{"compound": "InGa2P2As", "space_group": "Imm2", "method": "PBE+D3(BJ)", "theoretical widest gap in the density of states around EF [eV]": 0.789, "theoretical HOMO-LUMO gap [eV]": 0.789}
{"compound": "Ge7C", "space_group": "P-43m", "system": "As_C, site fraction 1/4", "method": "r2SCAN", "near-Fermi-level density of states (DOS, window half-width ≈ 0.4 eV) [states/eV per atom]": 0.107}